MnZnGe (space group I4/mmm) | DFT-HSE06 (remark: doubtful) | cell volume per atom 17 Å3/atom
HfSn<sub>2</sub>S<sub>3</sub>Se<sub>3</sub> (space group R3) | MACE-MPA-0+D3(BJ) (machine-learned potential) | C44 9.26 GPa | isotropic Poisson ratio (VRH) 0.258
ZrSn<sub>2</sub>S<sub>3</sub>Se<sub>3</sub> (space group P3m1), uniaxial strain ∥ [11-20]: +1.5% | r2SCAN+D3(BJ) | cell volume per atom 25 Å3/atom
Mg<sub>2</sub>C<sub>3</sub> (space group C2/m) | DFT-PBEsol (remark: without LO-TO splitting) | highest optical phonon frequency at Γ 1718 1/cm
K3InBr4 (space group I4/mmm), +2.4% biaxial strain in the (001) plane | DFT (LDA) | ΔE vs. the undeformed cell 6.201 meV per atom | mean in-plane stress σ<sub>∥</sub> (positive = tensile) 1.178 GPa
In<sub>3</sub>B<sub>2</sub>AsSb<sub>4</sub> (space group R3m) | optB88-vdW | formation energy from the elements 0.3 eV per atom
InGa<sub>4</sub>Sb<sub>3</sub>P<sub>2</sub> (space group Imm2) | DFT-r2SCAN (remark: doubtful: the gap is so narrow that the bands may be inverted) | reciprocal of the direction-averaged inverse hole effective mass 0.080 m0
Re<sub>2</sub>CoZn (space group P4mm) | DFT-r2SCAN | cell volume per atom 14 Å3/atom